Calculated properties

With rev-vdW-DF2, we obtain for the band of the C-C stretch of CH bonded to two C and Hf (mixed with the skeletal bend at Hf bonded to five C and three N; the lower in wavenumber of 2 such; one mode per cell) at the reacting site after the step N-H* + HfCp(NMe2)3 → N-Hf(C5H5)(NMe2)2* + HNMe2 on β-Si3N4(0001) with 6.0 NH2 and 6.0 NH per nm² (1.5 nm² cell) (remark: the product may have lower forms) a mean length of the stretching bonds of 1.420 Å.
With r2SCAN+rVV10, we obtain for the band of the O-H stretch of weakly hydrogen-bonded OH bonded to Si (the higher in wavenumber of 2 such; 2 modes per cell) at the reacting site before the step O-HfCl3* + N2H4 → O-HfCl2(NHNH2)* + HCl (earlier: HfCl4 binds at O-H and loses Cl as HCl) on α-cristobalite SiO<sub>2</sub>(101) surface with 4.9 single silanol groups per nm² (1.6 nm² cell) a mean length of the stretching bonds of 0.963 Å, a Cartesian force constant between the bond's two atoms (along the bond) of 49.1 eV/Å² and a hydrogen-bond length from H to Cl or O of 2.54 Å.
Calculations on the band of the O-H stretch of OH bonded to two Al and Hf (one mode per cell) at the reacting site after the step O-H* + Hf(OMe)4 → O-Hf(OMe)3* + MeOH on hydroxylated α-Al<sub>2</sub>O<sub>3</sub>(0001) (15.3 bridging OH/nm²) (1.4 nm² cell) with rev-vdW-DF2 (remark: the product may have lower forms) yield a mean length of the stretching bonds of 0.978 Å.
Calculations on the band of the antisymmetric N-H stretch of NH2 bonded to Si (one mode per cell) at the reacting site after the step N-H* + SiMe3(NMe2) → N-SiMe3* + HNMe2 on dimerized Si(100)-(2×1) slab with one Si–NH<sub>2</sub> and one Si–H bond per dimer (all Si–NH<sub>2</sub> on the same side of the row) (1.2 nm² cell) with GGA-PBEsol (remark: the product may have lower forms) yield a mean length of the stretching bonds of 1.025 Å.
With GGA-PBEsol, we obtain for the band of the symmetric Mo-O stretch of O bonded to Mo (one mode per cell) at the reacting site after the step O-H* + MoO2Cl2 → O-MoO2Cl* + HCl on dimerized Ge(100)-(2×1) slab with one Ge–OH and one Ge–H bond per dimer (all Ge–OH on the same side of the row) (1.3 nm² cell) (remark: the product may have lower forms) a mean length of the stretching bonds of 1.696 Å.
Calculations on the band of the symmetric C-H stretch of CH3 bonded to Al and Si (one mode per cell) at the reacting site after the step SiMe3(NMe2) → SiMe3* + NMe2* on bare AlN(10-10) (0.9 nm² cell) with r2SCAN+rVV10 (remark: the product may have lower forms) yield a mean length of the stretching bonds of 1.104 Å and a Cartesian force constant between the bond's two atoms (along the bond) of 27.8 eV/Å².
Calculations on the band of the free O-H stretch of hydrogen-bonded OH2 bonded to Hf (3 modes per cell) on hydroxylated monoclinic HfO2(-111), with 2.3 terminal OH, 2.3 bridging OH and 2.3 H2O per nm² (1.3 nm² cell) with GGA-PBEsol yield a mean length of the stretching bonds of 0.979 Å.